{"compound": "CeFe2B6", "space_group": "No. 71", "method": "GGA-PBE", "net magnetic moment μ [Bohr magnetons per atom]": 0.00}
{"compound": "Nb2CBr2", "space_group": "No. 166", "method": "r2SCAN+rVV10", "net magnetic moment μ [Bohr magnetons per atom]": 0.00}
{"compound": "Cs2LiTlF6", "space_group": "No. 225", "method": "HSEsol", "net magnetic moment μ [Bohr magnetons per atom]": 0.00}
{"compound": "LiCuO2", "space_group": "No. 63", "method": "r2SCAN+rVV10", "net magnetic moment μ [Bohr magnetons per atom]": 0.00}
{"compound": "MgV4O5", "space_group": "No. 87", "method": "r2SCAN+U", "net magnetic moment μ [Bohr magnetons per atom]": 0.00}
{"compound": "MnHfO3", "space_group": "No. 161", "method": "r²SCAN", "net magnetic moment μ [Bohr magnetons per atom]": 0.00}
{"compound": "CeAl2", "space_group": "No. 191", "method": "r²SCAN", "net magnetic moment μ [Bohr magnetons per atom]": 0.00}
{"compound": "Nb2Mn3Si", "space_group": "No. 194", "method": "r²SCAN", "remark": "the magnetic order is undecided", "net magnetic moment μ [Bohr magnetons per atom]": 0.00}
{"compound": "Ta11Mo2Ni6", "space_group": "No. 65", "method": "r²SCAN", "net magnetic moment μ [Bohr magnetons per atom]": 0.00}
{"compound": "GdRhWO6", "space_group": "No. 163", "method": "r2SCAN+U", "remark": "the magnetic order is undecided", "net magnetic moment μ [Bohr magnetons per atom]": 0.78}
{"compound": "Sr2CoO2Br2", "space_group": "No. 139", "method": "r²SCAN", "net magnetic moment μ [Bohr magnetons per atom]": 0.00}
{"compound": "NaPS3", "space_group": "No. 9", "method": "HSE", "net magnetic moment μ [Bohr magnetons per atom]": 0.00}
{"compound": "Sc3TeI7", "space_group": "P3m1", "method": "vdW-DF-cx", "net magnetic moment μ [Bohr magnetons per atom]": 0.00}
{"compound": "Th2P2Te", "space_group": "No. 164", "method": "r2SCAN+rVV10", "net magnetic moment μ [Bohr magnetons per atom]": 0.00}
{"compound": "SrCrO2", "space_group": "No. 38", "method": "r2SCAN+U", "net magnetic moment μ [Bohr magnetons per atom]": 0.00}
{"compound": "GaNbMoO7", "space_group": "R3m", "method": "r²SCAN", "net magnetic moment μ [Bohr magnetons per atom]": 0.00}
{"compound": "Zr4Ru4Rh3As6", "space_group": "No. 139", "method": "GGA-PBE", "net magnetic moment μ [Bohr magnetons per atom]": 0.00}
{"compound": "CoGaS2Cl", "space_group": "C222", "method": "r²SCAN", "net magnetic moment μ [Bohr magnetons per atom]": 0.00}
{"compound": "Ba2HfSnO6", "space_group": "No. 225", "method": "GGA-PBE", "net magnetic moment μ [Bohr magnetons per atom]": 0.00}
{"compound": "orthorhombic InVO4", "method": "r²SCAN", "net magnetic moment μ [Bohr magnetons per atom]": 0.00}
{"compound": "LiMo4O8", "space_group": "No. 3", "method": "r2SCAN+U", "net magnetic moment μ [Bohr magnetons per atom]": 0.08}
{"compound": "LuAuO2", "space_group": "No. 194", "method": "HSE", "net magnetic moment μ [Bohr magnetons per atom]": 0.00}
{"compound": "TiMoP2", "space_group": "P-6m2", "method": "r2SCAN+rVV10", "net magnetic moment μ [Bohr magnetons per atom]": 0.00}
{"compound": "RbGd2CuSe4", "space_group": "Cmcm", "method": "GGA-PBE", "net magnetic moment μ [Bohr magnetons per atom]": 0.00}
{"compound": "Sr3Sc2O5I2", "space_group": "No. 139", "method": "r2SCAN+rVV10", "net magnetic moment μ [Bohr magnetons per atom]": 0.00}
{"compound": "SrCo2O4", "space_group": "No. 40", "method": "r2SCAN+U", "net magnetic moment μ [Bohr magnetons per atom]": 0.00}
{"compound": "SiH3I", "space_group": "No. 14", "method": "r2SCAN+D4", "net magnetic moment μ [Bohr magnetons per atom]": 0.00}
{"compound": "Sr2AlSbO6", "space_group": "No. 148", "method": "r²SCAN", "net magnetic moment μ [Bohr magnetons per atom]": 0.00}
{"compound": "orthorhombic LaInO3", "space_group": "Pnma", "method": "GGA-PBE", "net magnetic moment μ [Bohr magnetons per atom]": 0.00}
{"compound": "CdI2-type YbI2", "method": "GGA-PBE", "net magnetic moment μ [Bohr magnetons per atom]": 0.00}
{"compound": "Na4AgTeO6", "space_group": "No. 12", "method": "r²SCAN", "net magnetic moment μ [Bohr magnetons per atom]": 0.00}
{"compound": "Ag7O4", "space_group": "No. 166", "method": "r²SCAN", "net magnetic moment μ [Bohr magnetons per atom]": 0.00}